Crystal, Case, Method, Remark, Result
H2 on Ir(211) precovered with C5HF6O2 (hfac) at 2.2 per nm², "1.82 nm² cell, hfac: hexafluoroacetylacetonate", rev-vdW-DF2, this method missed its lab check on clean surfaces; it may split as it lands, adsorption energy (negative if bound) -0.31 eV
"HCl adsorbed on the O-precovered (14.5 nm⁻²), Si-terminated (112) surface of tetragonal WSi2", A = 1.24 nm², optB88-vdW//rev-vdW-DF2, "the same calculation in rev-vdW-DF2 missed its lab check on clean surfaces; the surface itself rearranges; an adsorbed state may be short-lived; only a state on top of the layer, and a chemisorbed one may have been missed; the layer has a lower arrangement that the search missed; may include a further rebuilding of the surface", adsorption energy (negative if bound) -0.31 eV
CHCCCH on Rh(100), -, rev-vdW-DF2, this method missed its lab check, adsorption energy (negative if bound) -5.04 eV; formation energy (against CH4(g) and H2(g)) 3.82 eV
octafluorocyclobutane adsorbed on α-cristobalite SiO2(101) with 4.9 F per nm², "coverage 0.61 per nm², intact", r2SCAN+rVV10, not checked against measurements, adsorption energy (negative if bound) -0.41 eV
"W(CO)6 on hydroxyl-covered wurtzite ZnO(0001), bridging OH density 5.6 nm⁻²", "adsorbed as the whole molecule, 0.92 per square nanometre", r2SCAN+rVV10, not checked against measurements; the slab has an unscreened polarization field; a bond of the surface opens, adsorption energy (negative if bound) -1.46 eV
Ni(CH2CHCH2)2 adsorbed on Ni-terminated δ-Ni2Si(100) (axes b < a < c) precovered with 5.7 Cl per nm², 1.05 nm² cell, r2SCAN+rVV10//rev-vdW-DF2, the same calculation in rev-vdW-DF2 missed its lab check on clean surfaces, adsorption energy (negative if bound) -2.02 eV
H2(ads) on freestanding ML-WS2, "adsorbed as the whole molecule, 0.72 per square nanometre", ωB97M-V//r2SCAN+rVV10, not checked against measurements, adsorption energy (negative if bound) -0.05 eV
PH3 adsorbed on fluorinated bixbyite In2O3(111) with 10.1 F per nm², "adsorbed as the whole molecule, 0.56 per square nanometre", r2SCAN+rVV10, "not checked against measurements; electrons probably enter the slab's conduction band, so it's sensitive to the cell and method; a lower structure may have been missed; one of several forms of this termination", adsorption energy (negative if bound) -0.37 eV
MoO2Cl2 on Mo3Si(110) with Si termination and an I precoverage of 5.9 per nm², A = 1.35 nm², RPBE//rev-vdW-DF2, the same calculation in rev-vdW-DF2 missed its lab check on clean surfaces, adsorption energy (negative if bound) 1.50 eV
adsorbed HCN on the Si-terminated (10-12) surface of NbSi2 at a preadsorbed Si coverage of 3.9 atoms nm⁻², A = 1.53 nm², rev-vdW-DF2, this method missed its lab check on clean surfaces; the search may have missed a lower arrangement of the layer, adsorption energy (negative if bound) -1.59 eV
CH3CH(CH3)NH2/NiAl(100) (Al-terminated), -, rev-vdW-DF2, this method missed its lab check, "adsorption energy (negative if bound) -1.51 eV; formation energy (against CH4(g), NH3(g) and H2(g)) 0.57 eV"
atomic Cl adsorbed on Si-terminated TaSi2(10-12) precovered with 7.9 CH3O per nm², 1.53 nm² cell, optB88-vdW//rev-vdW-DF2, the same calculation in rev-vdW-DF2 missed its lab check on clean surfaces; the surface itself rearranges; the layer rearranges into a lower form than its reference; an adsorbed state may be short-lived; the layer has a lower arrangement that the search missed; the search may have missed a lower arrangement of the layer; may include a further rebuilding of the surface, adsorption energy (negative if bound) -3.35 eV
Si3H8 adsorbed on Si-terminated PtSi(011) (axes b < a < c) precovered with 15.8 Si per nm², 1.58 nm² cell, RPBE//rev-vdW-DF2, the same calculation in rev-vdW-DF2 missed its lab check on clean surfaces; the search may have missed a lower arrangement of the layer, adsorption energy (negative if bound) 0.32 eV; change in adsorption energy from the clean surface (positive if weaker) 0.02 eV
adsorbed cyclo[CH(SiCl3)CHCHCHCH] on TiSi2(131) in the C54 structure with Si/Ti termination (lattice axes ordered a < b < c), -, rev-vdW-DF2, "this method missed its lab check; some starts fell apart, so it may be short-lived", "adsorption energy (negative if bound) -1.90 eV; formation energy (against HCl(g), SiH4(g), CH4(g) and H2(g)) 1.54 eV"
SiCl4 on Ru/Si-terminated RuSi(110) (CsCl type) with 6.2 Cl/nm² precoverage, A = 0.97 nm², rev-vdW-DF2, this method missed its lab check on clean surfaces, adsorption energy (negative if bound) -0.33 eV; change in adsorption energy from the clean surface (positive if weaker) 0.09 eV
MoF5 adsorbed on Mo(110) precovered with 10.7 CO per nm², 1.12 nm² cell, RPBE//rev-vdW-DF2, the same calculation in rev-vdW-DF2 missed its lab check on clean surfaces, adsorption energy (negative if bound) 0.81 eV
C2H6 adsorbed on amorphous HfO2 with 6.7 F per nm², "adsorbed as the whole molecule, 0.84 per square nanometre", ωB97M-V//r2SCAN+rVV10, "not checked against measurements; one small patch, and a learned potential made the glass; the surface is metastable, as it has a lower form", adsorption energy (negative if bound) -0.51 eV
"EtOH adsorbed on GaN(0001), with three Cl for every four top Ga atoms", "adsorbed as the whole molecule, 0.95 per square nanometre", rev-vdW-DF2//r2SCAN+rVV10, not checked against measurements; the slab has an unscreened polarization field; a bond of the surface opens, adsorption energy (negative if bound) -0.51 eV
HI on the (0001) surface of ruthenium precovered with 2.0 CH2CHCHCH2 species per nm², A = 1.02 nm², optB88-vdW//rev-vdW-DF2, the same calculation in rev-vdW-DF2 missed its lab check on clean surfaces, adsorption energy (negative if bound) -0.69 eV
CH3I/Ni2Al3(10-11) (Al-terminated), -, r2SCAN+rVV10//rev-vdW-DF2, the same calculation in rev-vdW-DF2 missed its lab check, "adsorption energy (negative if bound) -0.65 eV; formation energy (against CH4(g), HI(g) and H2(g)) 0.08 eV"
SiHCl3 adsorbed on Si-terminated tetragonal MoSi2(112) precovered with 14.5 F per nm², 1.24 nm² cell, RPBE//rev-vdW-DF2, the same calculation in rev-vdW-DF2 missed its lab check on clean surfaces; the surface itself rearranges; the layer has a lower arrangement that the search missed; may include a further rebuilding of the surface, adsorption energy (negative if bound) 0.34 eV; change in adsorption energy from the clean surface (positive if weaker) 0.12 eV
SiH3Cl adsorbed on Si-terminated MnP-type RhSi(011) (axes b < a < c) precovered with 4.4 PF3 per nm², A = 1.58 nm², optB88-vdW//rev-vdW-DF2, the same calculation in rev-vdW-DF2 missed its lab check on clean surfaces; an adsorbed state may be short-lived, adsorption energy (negative if bound) -0.42 eV
atomic Cl adsorbed on Co/Si-terminated CoSi(100) precovered with 1.3 iPr-amd per nm², "1.56 nm² cell, iPr-amd: N,N'-diisopropylacetamidinate", r2SCAN+rVV10//rev-vdW-DF2, the same calculation in rev-vdW-DF2 missed its lab check on clean surfaces; the slab's lower magnetic state isn't used, adsorption energy (negative if bound) -3.65 eV
ZrCl4-adsorbed fluorinated α-Al2O3(1-102) slab with 8.2 terminal and 8.2 bridging F per nm², "adsorbed as the whole molecule, 0.82 per square nanometre", r2SCAN+rVV10, "not checked against measurements; partly dissociated, with a bond stretched by over 18%; the surface is metastable, as it has a lower form; a bond of the surface opens", adsorption energy (negative if bound) -1.92 eV